Nb2O5 in non-crystalline form, reaction Nb-O + H2S → Nb-SH + H-O of one molecule with one Nb-O bond, attack on the Nb of an NbO5 unit at one 2.01 Å bond chosen for a low saddle point, leaving O shared by 2 Nb with a bridging angle of 151° by transition-state theory on r²SCAN+rVV10 (remark: not checked against measurements; a learned potential made the glass; other bonds change too; the attacked bond doesn't fully break; no tunnelling or back reaction) => log₁₀(k_0/s⁻¹) at 25 °C, with the zero-point term absorbed into the prefactor k_0 14.1, log₁₀(k_0/s⁻¹) at 400 °C, with the zero-point term absorbed into the prefactor k_0 13.4, log₁₀(k_0/s⁻¹) at 900 °C, with the zero-point term absorbed into the prefactor k_0 13.2
amorphous SiOₓ with x = 1.5 (modelled as Si44O66), reaction Si-O + NH3 → Si-NH2 + H-O of one molecule with one Si-O bond, at one 1.63 Å bond picked for a low product, with the attacked Si bonded to 4 O, and the leaving O to 2 Si at an angle of 153° to the bond by transition-state theory on r²SCAN+rVV10 (remark: not checked against measurements; the glass is a bond-switching model; no tunnelling or back reaction) => log₁₀(k_0/s⁻¹) at 25 °C, with the zero-point term absorbed into the prefactor k_0 12.9, log10 of the rate constant in s⁻¹ from the pre-reaction complex at 400 °C 3.4, log₁₀ k_eff (effective rate per bond in s⁻¹, equilibrium with 1 bar gas, 400 °C) -1.6, log₁₀(k_0/s⁻¹) at 400 °C, with the zero-point term absorbed into the prefactor k_0 12.4, log10 of the rate constant in s⁻¹ from the pre-reaction complex at 900 °C 7.0, log₁₀ k_eff (effective rate per bond in s⁻¹, equilibrium with 1 bar gas, 900 °C) 1.3
La2Si2O7 in non-crystalline form, reaction La-O + NH3 → La-NH2 + H-O of one molecule with one La-O bond, single site chosen for a low-energy TS and product: bond length 2.16 Å, La under attack bound to 6 O, departing O bound to 3 La with angles of 127° and 138° to that bond by transition-state theory on r²SCAN+rVV10 (remark: not checked against measurements; a learned potential made the glass; rough, as the saddle's unstable mode wasn't resolved; the attacked bond doesn't fully break; no tunnelling or back reaction) => log₁₀(k_0/s⁻¹) at 25 °C, with the zero-point term absorbed into the prefactor k_0 14.5, log₁₀(k_0/s⁻¹) at 400 °C, with the zero-point term absorbed into the prefactor k_0 13.6, log₁₀(k_0/s⁻¹) at 900 °C, with the zero-point term absorbed into the prefactor k_0 13.3
As2Se3 in non-crystalline form, reaction Se-Se + H2 → Se-H + H-Se of one molecule with one Se-Se bond, at one 2.37 Å bond picked for a low product, with the attacked Se bonded to 1 Se and 1 As, and the leaving Se to 1 Se and 1 As at an angle of 97° to the bond by transition-state theory on r²SCAN+rVV10 (remark: not checked against measurements; a learned potential made the glass; other bonds change too; no tunnelling or back reaction) => log₁₀(k_0/s⁻¹) at 900 °C, with the zero-point term absorbed into the prefactor k_0 12.0
HfSiO4 in non-crystalline form, reaction Si-O + H2S → Si-SH + H-O of one molecule with one Si-O bond, a single typical 1.62 Å bond between the attacked Si (bound to 4 O) and the leaving O (bound to 2 Si, bond angle 138°) by transition-state theory on r²SCAN+rVV10 (remark: not checked against measurements; a learned potential made the glass; no tunnelling or back reaction) => log₁₀(k_0/s⁻¹) at 25 °C, with the zero-point term absorbed into the prefactor k_0 14.2, log₁₀(k_0/s⁻¹) at 400 °C, with the zero-point term absorbed into the prefactor k_0 13.3, log₁₀(k_0/s⁻¹) at 900 °C, with the zero-point term absorbed into the prefactor k_0 13.1
amorphous Hf2Si2O5N2, reaction Hf-N + H2 → Hf-H + H-N of one molecule with one Hf-N bond, at one 2.22 Å bond picked as typical, with the attacked Hf bonded to 3 O and 4 N, and the leaving N to 4 Hf at angles of 94°, 112° and 113° to the bond by transition-state theory on r²SCAN+rVV10 (remark: not checked against measurements; a learned potential made the glass; other bonds change too; the attacked bond doesn't fully break; no tunnelling or back reaction) => log₁₀(k_0/s⁻¹) at 25 °C, with the zero-point term absorbed into the prefactor k_0 10.5, log₁₀(k_0/s⁻¹) at 400 °C, with the zero-point term absorbed into the prefactor k_0 10.9, log₁₀(k_0/s⁻¹) at 900 °C, with the zero-point term absorbed into the prefactor k_0 10.9
GeSe in non-crystalline form, reaction Ge-Se + HCl → Ge-Cl + H-Se of one molecule with one Ge-Se bond, a single typical 2.4 Å bond between the attacked Ge (bound to 4 Se) and the leaving Se (bound to 2 Ge, bond angle 98°) by transition-state theory on r²SCAN+rVV10 (remark: not checked against measurements; a learned potential made the glass; the highest of 2 saddles; rough, as the saddle's unstable mode wasn't resolved; a higher saddle may lie on the way; no tunnelling or back reaction) => log₁₀(k_0/s⁻¹) at 900 °C, with the zero-point term absorbed into the prefactor k_0 12.6
GeO2 in non-crystalline form, reaction Ge-O + HCl → Ge-Cl + H-O of one molecule with one Ge-O bond, one bond chosen for product stability, 1.74 Å long, coordination 4 O at the attacked Ge and 2 Ge at the leaving O, angle at that O 136° by transition-state theory on r²SCAN+rVV10 (remark: not checked against measurements; a learned potential made the glass; the attacked bond doesn't fully break; no tunnelling or back reaction) => log₁₀(k_0/s⁻¹) at 25 °C, with the zero-point term absorbed into the prefactor k_0 12.9, log10 of the rate constant in s⁻¹ from the pre-reaction complex at 400 °C 7.2, log₁₀ k_eff (effective rate per bond in s⁻¹, equilibrium with 1 bar gas, 400 °C) 4.1, log₁₀(k_0/s⁻¹) at 400 °C, with the zero-point term absorbed into the prefactor k_0 12.3, log10 of the rate constant in s⁻¹ from the pre-reaction complex at 900 °C 9.1, log₁₀ k_eff (effective rate per bond in s⁻¹, equilibrium with 1 bar gas, 900 °C) 4.9
GeSe2 in non-crystalline form, reaction Se-Se + CH3OH → Se-OCH3 + H-Se of one molecule with one Se-Se bond, at one 2.36 Å bond picked for a low transition state, with the attacked Se bonded to 1 Ge and 1 Se, and the leaving Se to 1 Se and 1 Ge at an angle of 101° to the bond by transition-state theory on r²SCAN+rVV10 (remark: not checked against measurements; a learned potential made the glass; a higher saddle may lie on the way; no tunnelling or back reaction) => log₁₀(k_0/s⁻¹) at 25 °C, with the zero-point term absorbed into the prefactor k_0 14.2, log10 of the rate constant in s⁻¹ from the pre-reaction complex at 400 °C 0.1, log₁₀ k_eff (effective rate per bond in s⁻¹, equilibrium with 1 bar gas, 400 °C) -5.4, log₁₀(k_0/s⁻¹) at 400 °C, with the zero-point term absorbed into the prefactor k_0 12.8, log10 of the rate constant in s⁻¹ from the pre-reaction complex at 900 °C 5.1, log₁₀ k_eff (effective rate per bond in s⁻¹, equilibrium with 1 bar gas, 900 °C) -1.3
amorphous Si2N2O, reaction Si-N + H2S → Si-SH + H-N of one molecule with one Si-N bond, at one 1.69 Å bond picked as typical, with the attacked Si bonded to 3 N and 1 O, and the leaving N to 3 Si at angles of 121° and 139° to the bond by transition-state theory on r²SCAN+rVV10 (remark: not checked against measurements; a learned potential made the glass; other bonds change too; the attacked bond doesn't fully break; no tunnelling or back reaction) => log₁₀(k_0/s⁻¹) at 25 °C, with the zero-point term absorbed into the prefactor k_0 14.6, log10 of the rate constant in s⁻¹ from the pre-reaction complex at 400 °C 9.5, log₁₀ k_eff (effective rate per bond in s⁻¹, equilibrium with 1 bar gas, 400 °C) -21.7, log₁₀(k_0/s⁻¹) at 400 °C, with the zero-point term absorbed into the prefactor k_0 13.8, log10 of the rate constant in s⁻¹ from the pre-reaction complex at 900 °C 11.1, log₁₀ k_eff (effective rate per bond in s⁻¹, equilibrium with 1 bar gas, 900 °C) -10.6
hydrogenated amorphous silicon (a-Si:H) containing 10% hydrogen (H12Si108 supercell), reaction Si-H + HCl → Si-Cl + H2 of one molecule with one Si-H bond, one 1.5 Å Si–H bond chosen for a low-energy product, attacked Si bonded to 1 H and 3 Si, leaving H bonded to 1 Si by transition-state theory on r²SCAN+rVV10 (remark: not checked against measurements; a learned potential made the glass; no tunnelling or back reaction) => log₁₀(k_0/s⁻¹) at 25 °C, with the zero-point term absorbed into the prefactor k_0 13.5, log10 of the rate constant in s⁻¹ from the pre-reaction complex at 400 °C 6.6, log₁₀(k_0/s⁻¹) at 400 °C, with the zero-point term absorbed into the prefactor k_0 13.1, log10 of the rate constant in s⁻¹ from the pre-reaction complex at 900 °C 9.3, log₁₀(k_0/s⁻¹) at 900 °C, with the zero-point term absorbed into the prefactor k_0 13.0
borosilicate glass with an atomic ratio B:Si = 4:15 (modeled as Si30B8O72), reaction B-O + HCl → B-Cl + H-O of one molecule with one B-O bond, attack on B in one BO3 unit, breaking a representative 1.37 Å bond to the O that bridges 1 B and 1 Si at 131° by transition-state theory on r²SCAN+rVV10 (remark: not checked against measurements; the glass is a bond-switching model; the highest of 2 saddles; no tunnelling or back reaction) => log₁₀(k_0/s⁻¹) at 900 °C, with the zero-point term absorbed into the prefactor k_0 12.2
p-OSG (SiCOH) with 2 CH3 per 3 Si (cell composition Si27C18O45H54), reaction Si-O + CH3OH → Si-OCH3 + H-O of one molecule with one Si-O bond, single site chosen for low product energy, bond length: 1.63 Å, attacked Si coordination: 3 O + 1 C, leaving O coordination: 2 Si, bond angle at that O: 138° by transition-state theory on r²SCAN+rVV10 (remark: not checked against measurements; the glass is a bond-switching model; the highest of 2 saddles; a higher saddle may lie on the way; no tunnelling or back reaction) => log₁₀(k_0/s⁻¹) at 25 °C, with the zero-point term absorbed into the prefactor k_0 12.5, log10 of the rate constant in s⁻¹ from the pre-reaction complex at 400 °C 0.3, log₁₀ k_eff (effective rate per bond in s⁻¹, equilibrium with 1 bar gas, 400 °C) -4.0, log₁₀(k_0/s⁻¹) at 400 °C, with the zero-point term absorbed into the prefactor k_0 11.7, log10 of the rate constant in s⁻¹ from the pre-reaction complex at 900 °C 4.9, log₁₀ k_eff (effective rate per bond in s⁻¹, equilibrium with 1 bar gas, 900 °C) -0.2
organosilicate glass (SiCOH) with 25% of its bridges as Si-CH2-Si (Si32C16O48H32 model), reaction Si-C + CH3OH → Si-OCH3 + H-C of one molecule with one Si-C bond, scission of a representative 1.85 Å bond, with 2 O and 2 C around the attacked silicon and 2 H and 2 Si around the leaving carbon, whose other bonds lie 109°, 109° and 110° from it by transition-state theory on r²SCAN+rVV10 (remark: not checked against measurements; the glass is a bond-switching model; no tunnelling or back reaction) => log₁₀(k_0/s⁻¹) at 25 °C, with the zero-point term absorbed into the prefactor k_0 14.5, log10 of the rate constant in s⁻¹ from the pre-reaction complex at 400 °C -1.7, log₁₀ k_eff (effective rate per bond in s⁻¹, equilibrium with 1 bar gas, 400 °C) -9.9, log₁₀(k_0/s⁻¹) at 400 °C, with the zero-point term absorbed into the prefactor k_0 13.2, log10 of the rate constant in s⁻¹ from the pre-reaction complex at 900 °C 4.2, log₁₀ k_eff (effective rate per bond in s⁻¹, equilibrium with 1 bar gas, 900 °C) -4.0
borophosphosilicate glass with three B and two P to 14 Si (modelled as Si28B6P4O75), reaction P-O + CH3OH → P-OCH3 + H-O of one molecule with one P-O bond, at one 1.57 Å bond picked for a low product, with the attacked P bonded to 4 O, and the leaving O to 1 P and 1 Si at an angle of 151° to the bond by transition-state theory on r²SCAN+rVV10 (remark: not checked against measurements; the glass is a bond-switching model; the highest of 2 saddles; the H passes by way of another atom; a higher saddle may lie on the way; no tunnelling or back reaction) => log₁₀(k_0/s⁻¹) at 25 °C, with the zero-point term absorbed into the prefactor k_0 13.6, log₁₀(k_0/s⁻¹) at 400 °C, with the zero-point term absorbed into the prefactor k_0 12.7, log₁₀(k_0/s⁻¹) at 900 °C, with the zero-point term absorbed into the prefactor k_0 12.5
hydrogenated amorphous SiC with 42 atomic percent hydrogen (simulated as Si40C44H60), reaction Si-CH3 + CH3OH → Si-OCH3 + CH4 of one molecule with one Si-CH3 bond, single typical site, bond length 1.86 Å, first shell of target Si: 4 C, of leaving C: 3 H and 1 Si, angles to the bond at C: 107°, 113°, 114° by transition-state theory on r²SCAN+rVV10 (remark: not checked against measurements; the glass is a bond-switching model; no tunnelling or back reaction) => log₁₀(k_0/s⁻¹) at 25 °C, with the zero-point term absorbed into the prefactor k_0 14.1, log10 of the rate constant in s⁻¹ from the pre-reaction complex at 400 °C -6.0, log₁₀ k_eff (effective rate per bond in s⁻¹, equilibrium with 1 bar gas, 400 °C) -17.9, log₁₀(k_0/s⁻¹) at 400 °C, with the zero-point term absorbed into the prefactor k_0 13.2, log10 of the rate constant in s⁻¹ from the pre-reaction complex at 900 °C 1.9, log₁₀ k_eff (effective rate per bond in s⁻¹, equilibrium with 1 bar gas, 900 °C) -8.7